DFT results

AlAsIn2N2 [Pm] (+0.8% biaxial strain in the (010) plane) was studied in revPBE, where its average DOS within approximately ±0.4 eV of the Fermi level equals 0.129 states/eV per atom.

Within r²SCAN, Ag3H4LiPd2 [Amm2] is found to have an average DOS within approximately ±0.2 eV of the Fermi level of 0.121 states/eV per atom.

wurtzite CdSe [P63mc] was studied in GGA-PBE, where its CBM effective mass equals 0.06 m_e. As measured, it has an electron mass of 0.13 m_e (at Γ).

zinc-blende GaBi [F-43m] was studied in LDA, where its Hill-averaged Poisson ratio equals 0.287, its polycrystalline longitudinal sound velocity equals 3.181 km/s, its polycrystalline transverse sound velocity equals 1.740 km/s and its Debye temperature ΘD from the average sound velocity equals 184.3 K.

AlGa4InP6 [Cm] was studied in GGA-PBEsol, where its average distance from the P site to its 4 nearest neighbors equals 2.390 Å.

CdCu3O8SiSn [R3m] (-2% biaxial strain in the (0001) plane) was studied in PET-OMat-S (machine-learned potential), where its V/N equals 11.5 Å³/atom.

Within GGA-PBE, MnFePd [I4mm] (+3.6% shear strain between [001] and [100]) is found to have a net spin moment of 0.00 μB per atom.

Within GGA-PBEsol, Ag3Au3Sn2 [Pmm2] (at 5 GPa) is found to have a first-shell Sn bond distance (max.) of 3.012 Å and a volume strain εV of -4.183 %.

Within GGA-PBEsol, BaCrO3 [Pm-3m] (on the lattice of BaMoO3) is found to have a c44 of 108.8 GPa, a maximum spin magnetic moment on a single atom of 1.952 Bohr magnetons and a Hill-averaged Poisson ratio of 0.292.

Within GGA-PBEsol, NbO6Pb2Y [Fm-3m] is found to have an average ε∞ of 7.068, a n_avg (long-wavelength limit, mean over directions) of 2.659 and a signed birefringence (nε − nω) of 0.000.

Within HSE06@PBE, t-HfO2 (+2% uniaxial strain along [001]) is found to have a calculated band gap of 6.51 eV. In experiments on unstrained HfO2 (monoclinic, P21/c), the band gap is 5.7 eV.

Within r²SCAN, HgMn2S3 [Imm2] (no spin) is found to have an average DOS within approximately ±0.4 eV of the Fermi level of 0.804 states/eV per atom.

Within optB88-vdW+U, C2CdMnO6 [R-3] (on the lattice of MnFeC2O6) is found to have a net spin moment of 0.50 μB per atom.

IrO8Ru2Ti [P2/m] (+1.6% uniaxial strain along [100]) was studied in GGA-PBEsol, where its average DOS within approximately ±0.4 eV of the Fermi level equals 0.598 states/eV per atom.

CdIn2S4 [Fmm2] was studied in r²SCAN, where its energy relative to the I-4 ordering equals 3.235 meV per atom.

Within GGA-PBE, O8Ti3Zr [P2] (at 15 GPa) is found to have a calculated band gap of 2.44 eV.

O8Ti2VW [C222] (+2.4% uniaxial strain along [010]) was studied in GGA-PBEsol, where its unit cell dimension a equals 5.439 Å, its length of lattice vector b equals 9.342 Å, its lattice constant c equals 5.441 Å, its theoretical density equals 5.508 g/cm^3, its mean nearest-neighbour distance equals 1.922 Å and its min. V–1NN distance equals 1.969 Å.

8H-SZn (-3% biaxial strain in the (0001) plane, other dimensions held) was studied in GGA-PBE, where its hole effective mass mh* harmonically averaged over directions equals 0.433 m_e, its energy relative to the unstrained structure equals 22.23 meV per atom and its average in-plane stress (tensile positive) equals -5.849 GPa. Experimentally, unstrained SZn (phase not stated) has a hole mass of 0.57 m_e (average weighted mass).

Within GGA-PBEsol, Ni4ZnO5 [Immm] is found to have a unit cell dimension a of 2.933 Å, a length of lattice vector b of 4.187 Å, a lattice constant c of 14.60 Å, a theoretical density of 7.040 g/cm^3, a mean nearest-neighbour distance of 2.054 Å and a min. Ni–1NN distance of 2.039 Å.

Within LAK, Mn2Ta Laves phase (remark: doubtful) is found to have a net spin moment of 0.91 μB per atom.

Within LDA, MnO6Zn5 [P3m1] is found to have an average DOS within approximately ±0.4 eV of the Fermi level of 0.059 states/eV per atom, a degree of spin polarisation around EF of 62.80 % and a maximum spin magnetic moment on a single atom of 4.430 Bohr magnetons.

Hf3Se8Ta2Te2 [P3m1] (at 0.5 GPa) was studied in PBE+D3(BJ), where its V/N equals 23.3 Å³/atom.

Within PBE+D3(BJ), GaInTe2 [R3m] is found to have a formation energy from the elements of -0.27 eV/atom.

Within PET-OMAD-S (machine-learned potential), Al6NbTa [C2/m] is found to have a V/N of 15.6 Å³/atom.

CdS3SeZn3 [P3m1] (+3% biaxial strain in the (0001) plane) was studied in GGA-PBEsol, where its energy relative to the unstrained structure equals 13.96 meV per atom and its average in-plane stress (tensile positive) equals 3.534 GPa.

Within optB88-vdW, P2PbSi [R3m] (remark: without LO-TO splitting) is found to have a maximum zone-center phonon frequency (no LO-TO splitting) of 515 cm^-1.

AlGaO3 [R3] (+3% biaxial strain in the (0001) plane, other dimensions held) was studied in PBE+D3, where its hole effective mass mh* harmonically averaged over directions equals 1.633 m_e.

La3NY [Pm-3m] was studied in GGA-PBE, where its wavenumber of the lowest-lying optical phonon at the Brillouin zone centre (negative if imaginary) equals 82.24 cm^-1.

A 2D form of ITe (-0.75% biaxial strain in its plane) was studied in WC, where its VBM depth below vacuum equals 5.34 eV.

Mo3TaCo12 [R-3m] was studied in LDA (remark: doubtful), where its lattice constant c equals 24.41 Å.

Within PET-OMAD-S (machine-learned potential), a 2D form of Ga2SSe is found to have an in-plane ⟨Y2D⟩ of 70.70 N/m.

MoS2Se2V [P-6m2] (at 1.5 GPa) was studied in GGA-PBE, where its net spin moment equals 0.14 μB per atom.